Simulation summary

Calculations on Hf$_3$CoNi$_2$Si$_3$ (P3m1, No. 156) with r2SCAN yield a formation energy of -0.29 eV per atom.

Calculations on MgTaO2 (C2/m) with vdW-DF-C09 yield a formation energy of -2.33 eV per atom.

With PBEsol, we obtain for TiIr$_2$Ni (I$\bar{4}$m2, No. 119) a formation energy of -0.52 eV per atom.

Calculations on TiAgCuAl (F$\bar{4}$3m, No. 216) with r2SCAN yield a formation energy of -0.16 eV per atom.

With PBEsol, we obtain for BaSrPb$_2$Se$_4$ (P2/m, No. 10) a formation energy of -1.28 eV per atom.

With N12, we obtain for MnRu$_3$Al$_2$ (P4/mmm, No. 123) (remark: not the ground state; doubtful: it includes the strain energy of another functional's geometry) a formation energy of -0.45 eV per atom.

Calculations on ScCo$_2$Al$_5$ (I4/mmm, No. 139) with r2SCAN (remark: doubtful: it includes the strain energy of another functional's geometry) yield a formation energy of -0.47 eV per atom.

Calculations on Sc$_3$YN$_2$ (P6$_3$/mmc, No. 194) with PBEsol yield a formation energy of -1.36 eV per atom.

With r2SCAN, we obtain for TiNi$_4$Cd$_3$ (I4/mmm, No. 139) a formation energy of -0.06 eV per atom.

With TPSS, we obtain for Pd3In2 (P-3m1) (remark: doubtful: it includes the strain energy of another functional's geometry) a formation energy of -0.34 eV per atom.

Calculations on TiNi$_2$Si$_6$ (P$\bar{3}$m1, No. 164) with RPA@r2SCAN yield a formation energy of -0.22 eV per atom.

Calculations on Y$_2$AsBi (P4/mmm, No. 123) with PBEsol yield a formation energy of -1.18 eV per atom.

With PET-OMAD-S (machine-learned potential), we obtain for MoCu (Pmma, No. 51) a formation energy of 0.23 eV per atom.

Calculations on LaPt (P6$_3$/mmc, No. 194) with r2SCAN yield a formation energy of -1.22 eV per atom. Experiment gives LaPt (Cmcm) a formation enthalpy of -199 kJ/mol, or -1.03 eV/atom (298 K, high temperature calorimetry).

Calculations on Na$_2$LiBi$_3$ZrS$_8$ (C2/m, No. 12) with r2SCAN yield a formation energy of -1.06 eV per atom.

Calculations on ZrMoN$_2$ (P$\bar{6}$, No. 174) with PET-OMat-S (machine-learned potential) yield a formation energy of -1.03 eV per atom.

With SCAN+rVV10, we obtain for TaRh (P4/nmm, No. 129) a formation energy of -0.45 eV per atom.

Calculations on Ge₄SSeTe₂ (Fmm2) with LDA (remark: doubtful: it includes the strain energy of another functional's geometry) yield a formation energy of -0.13 eV per atom.

With rev-vdW-DF2, we obtain for Sr$_2$CuO$_2$Cl$_2$ (strontium copper oxychloride) (I4/mmm, No. 139) a formation energy of -2.32 eV per atom.

With HSE06, we obtain for FrTlMnF$_5$ (Pmmm, No. 47) a formation energy of -2.59 eV per atom.

With PBEsol, we obtain for Ba6MgHg (I4/mmm) a formation energy of -0.15 eV per atom.

Calculations on TiHfN$_2$ (R$\bar{3}$m, No. 166) with PET-OMat-S (machine-learned potential) yield a formation energy of -1.78 eV per atom.

With r2SCAN, we obtain for NaMgSbCl$_6$ (P312, No. 149) a formation energy of -1.62 eV per atom.

Calculations on Hf$_3$Ti$_2$S$_5$Se$_5$ (Cm, No. 8) with BEEF-vdW yield a formation energy of -1.36 eV per atom.

Calculations on PtNiAl$_2$ (P4/mmm, No. 123) with HSE06 yield a formation energy of -0.92 eV per atom.

With RPA@r2SCAN, we obtain for TaRhNiZn (I$\bar{4}$m2, No. 119) a formation energy of -0.41 eV per atom.

With rev-vdW-DF2, we obtain for TaW$_7$ (Immm, No. 71) a formation energy of -0.05 eV per atom.

With r2SCAN, we obtain for Fe2NiSi (P4/mmm) a formation energy of -0.27 eV per atom.

Calculations on Al$_3$BiTe$_2$ (I4/mmm, No. 139) with vdW-DF3-opt1 yield a formation energy of -0.14 eV per atom.

With r2SCAN, we obtain for HfSnSi$_4$CGe$_5$ (R3, No. 146) (remark: doubtful: it includes the strain energy of another functional's geometry) a formation energy of 0.37 eV per atom.

Calculations on TaNiGe (P4/nmm, No. 129) with r2SCAN+rVV10 (remark: doubtful: it includes the strain energy of another functional's geometry) yield a formation energy of -0.40 eV per atom.

With r2SCAN, we obtain for Pb2Bi2S7 (Imma) a formation energy of -0.16 eV per atom.